1. P solute at the Σ13(510)[001] symmetric tilt grain boundary of fcc Cu, 1.02 solute atoms per nm²: PBEsol (remark: the same calculation in r2SCAN missed its lab check) energy change on moving the solute from its most stable bulk Cu site to the most stable segregation site (negative if bound) -0.74 eV